Calculated properties

ordered AlSb$_{0.25}$P$_{0.75}$ (space group P-43m) / r2SCAN meta-GGA / shear modulus (Hill average) 45.49 GPa / Young's modulus (Hill average) 114.5 GPa / highest zone-centre vibration of the computed cell 412.7 cm⁻¹ / energy of mixing from AlP and AlSb in the F-43m structure 64.93 meV/atom / Poisson's ratio (Hill average) 0.259 / Vickers hardness (empirical estimate) 6.870 GPa
La2 Pd6 Zn1 (space group P-3m1) / PET-OMAD-S (machine-learned potential) / shear modulus (Hill average) 30.01 GPa / Young's modulus (Hill average) 82.24 GPa / elastic constant C11 175.4 GPa / elastic constant C12 73.52 GPa / elastic constant C13 78.74 GPa / elastic constant C33 141.3 GPa
Ta4W3 (space group Cm) / PET-OMAD-S (machine-learned potential) / shear modulus (Hill average) 64.60 GPa / Young's modulus (Hill average) 176.4 GPa / Poisson's ratio (Hill average) 0.365 / longitudinal speed of sound in a polycrystal 4.104 km/s / transverse speed of sound in a polycrystal 1.891 km/s / elastic Debye temperature 247.9 K
Fr5Br2I3 (space group C2/m) / PET-MAD-S 1.6+D3(BJ) (machine-learned potential) / shear modulus (Hill average) 4.61 GPa / Young's modulus (Hill average) 12.01 GPa / Poisson's ratio (Hill average) 0.301 / longitudinal speed of sound in a polycrystal 1.802 km/s / transverse speed of sound in a polycrystal 0.961 km/s / elastic Debye temperature 84.03 K
Ag4 Pt1 Zn4 (space group Cm) / PET-OMat-S (machine-learned potential) / shear modulus (Hill average) 21.67 GPa / Young's modulus (Hill average) 60.23 GPa / highest zone-centre vibration of the computed cell 191.9 cm⁻¹ / Poisson's ratio (Hill average) 0.389 / longitudinal speed of sound in a polycrystal 3.439 km/s / transverse speed of sound in a polycrystal 1.464 km/s
Er1 O8 P2 Sc1 (space group I-4m2) / MACE-MPA-0 (machine-learned potential) / shear modulus (Hill average) 65.97 GPa / Young's modulus (Hill average) 171.0 GPa / highest zone-centre vibration of the computed cell 1046 cm⁻¹ / Poisson's ratio (Hill average) 0.296 / longitudinal speed of sound in a polycrystal 6.863 km/s / transverse speed of sound in a polycrystal 3.692 km/s
Hg1 S2 Se1 Zn2 (space group P3m1) / Stillinger-Weber (force field) / shear modulus (Hill average) 30.61 GPa / Young's modulus (Hill average) 81.10 GPa / elastic constant C11 116.5 GPa / elastic constant C12 55.66 GPa / elastic constant C13 54.41 GPa / elastic constant C33 133.4 GPa
LaPd6Te2 (space group I4mm) / PET-MAD-S 1.6 (machine-learned potential) / shear modulus (Hill average) 20.53 GPa / Young's modulus (Hill average) 57.06 GPa / elastic constant C11 111.3 GPa / elastic constant C12 63.76 GPa / elastic constant C13 75.76 GPa / elastic constant C33 125.6 GPa
Cl3 K2 Tl1 (space group Immm) / r2SCAN meta-GGA / shear modulus (Hill average) 9.06 GPa / Young's modulus (Hill average) 23.63 GPa / Poisson's ratio (Hill average) 0.304 / longitudinal speed of sound in a polycrystal 3.087 km/s / transverse speed of sound in a polycrystal 1.639 km/s / elastic Debye temperature 171.9 K
Ba1 I1 Sb1 Sr1 (space group R3m) / SevenNet-0 (machine-learned potential) / shear modulus (Hill average) 13.04 GPa / Young's modulus (Hill average) 34.26 GPa / elastic constant C11 55.65 GPa / elastic constant C12 23.01 GPa / elastic constant C13 21.66 GPa / elastic constant C33 37.66 GPa
CoCu6 (space group R-3m) / PET-OMat-S (machine-learned potential) / shear modulus (Hill average) 54.31 GPa / Young's modulus (Hill average) 145.4 GPa / elastic constant C11 247.9 GPa / elastic constant C12 115.8 GPa / elastic constant C13 91.18 GPa / elastic constant C33 257.0 GPa
Mg1 Ni2 Si2 (space group I4/mmm) / MACE-MPA-0 (machine-learned potential) / shear modulus (Hill average) 25.06 GPa / Young's modulus (Hill average) 69.79 GPa / elastic constant C11 151.2 GPa / elastic constant C12 69.43 GPa / elastic constant C13 93.08 GPa / elastic constant C33 170.2 GPa
ordered W$_{1.5}$Mo$_{0.5}$TaAl (space group Pm) / PET-OMAD-S (machine-learned potential) / shear modulus (Hill average) 106.4 GPa / Young's modulus (Hill average) 274.2 GPa / highest zone-centre vibration of the computed cell 332.6 cm⁻¹ / energy of mixing from W3Mo3Al2 and W3Ta3Al2 in the Pmm2 structure -13.10 meV/atom / Poisson's ratio (Hill average) 0.288 / longitudinal speed of sound in a polycrystal 5.046 km/s
Au1 C1 Zr2 (space group Cmcm) / PET-OMat-S (machine-learned potential) / shear modulus (Hill average) 64.93 GPa / Young's modulus (Hill average) 169.6 GPa / Poisson's ratio (Hill average) 0.306 / longitudinal speed of sound in a polycrystal 4.900 km/s / transverse speed of sound in a polycrystal 2.589 km/s / elastic Debye temperature 336.6 K
ordered Cs$_{0.25}$Rb$_{0.75}$AuO (space group Imm2) / MACE-MPA-0 (machine-learned potential) / shear modulus (Hill average) 10.20 GPa / Young's modulus (Hill average) 26.99 GPa / highest zone-centre vibration of the computed cell 488.4 cm⁻¹ / energy of mixing from RbAuO and CsAuO in the I4/mmm structure 4.949 meV/atom / Poisson's ratio (Hill average) 0.323 / longitudinal speed of sound in a polycrystal 2.437 km/s
I1 Se12 Ta3 (space group P4/mnc) / DFT (PBEsol) / shear modulus (Hill average) 8.13 GPa / Young's modulus (Hill average) 21.82 GPa / elastic constant C11 32.55 GPa / elastic constant C12 11.92 GPa / elastic constant C13 7.57 GPa / elastic constant C33 112.6 GPa
Fe5Pt2PdNi2 (space group P4/mmm) / PET-OMat-S (machine-learned potential) / shear modulus (Hill average) 93.59 GPa / Young's modulus (Hill average) 239.2 GPa / elastic constant C11 345.9 GPa / elastic constant C12 48.97 GPa / elastic constant C13 138.8 GPa / elastic constant C33 268.1 GPa
Ag3 Al4 Cu1 Pt2 Rh2 Ti4 (space group I-42m) / PET-OMat-S (machine-learned potential) / shear modulus (Hill average) 34.23 GPa / Young's modulus (Hill average) 95.42 GPa / highest zone-centre vibration of the computed cell 313.7 cm⁻¹ / energy of mixing from Ti2RhPtCu2Al2 and Ti2RhPtAg2Al2 in the P-4m2 structure 3.785 meV/atom / Poisson's ratio (Hill average) 0.394
Ir1 Ni2 Sb6 (space group P-31m) / MACE-MPA-0 (machine-learned potential) / shear modulus (Hill average) 48.73 GPa / Young's modulus (Hill average) 125.6 GPa / elastic constant C11 171.1 GPa / elastic constant C12 68.74 GPa / elastic constant C13 78.16 GPa / elastic constant C33 114.6 GPa
As2 La3 P1 (space group Immm) / SevenNet-l3i5 (machine-learned potential) / shear modulus (Hill average) 34.38 GPa / Young's modulus (Hill average) 88.32 GPa / Poisson's ratio (Hill average) 0.284 / longitudinal speed of sound in a polycrystal 4.475 km/s / transverse speed of sound in a polycrystal 2.456 km/s / elastic Debye temperature 265.3 K
Co1 Ni2 Pt1 (space group I4/mmm) / PET-OMat-S (machine-learned potential) / shear modulus (Hill average) 88.15 GPa / Young's modulus (Hill average) 226.9 GPa / elastic constant C11 253.9 GPa / elastic constant C12 144.4 GPa / elastic constant C13 139.2 GPa / elastic constant C33 246.4 GPa
Mo4AsP3 (space group Pm) / MACE-MPA-0 (machine-learned potential) / shear modulus (Hill average) 118.3 GPa / Young's modulus (Hill average) 300.5 GPa / highest zone-centre vibration of the computed cell 344.4 cm⁻¹ / energy of mixing from MoAs and MoP in the Pnma structure 10.52 meV/atom / Poisson's ratio (Hill average) 0.270 / longitudinal speed of sound in a polycrystal 6.987 km/s
Fe3 Sc1 Ti2 (space group P4/mmm) / MACE-MPA-0 (machine-learned potential) / shear modulus (Hill average) 79.40 GPa / Young's modulus (Hill average) 202.4 GPa / elastic constant C11 299.7 GPa / elastic constant C12 82.54 GPa / elastic constant C13 81.93 GPa / elastic constant C33 258.5 GPa
ordered Hf$_{0.5}$Zr$_{0.5}$Pt$_6$Ag (space group I4/mmm) / PET-OMat-S (machine-learned potential) / shear modulus (Hill average) 72.14 GPa / Young's modulus (Hill average) 193.6 GPa / highest zone-centre vibration of the computed cell 185.6 cm⁻¹ / energy of mixing from HfPt6Ag and ZrPt6Ag in the Cmmm structure 0.175 meV/atom / Poisson's ratio (Hill average) 0.342 / longitudinal speed of sound in a polycrystal 4.075 km/s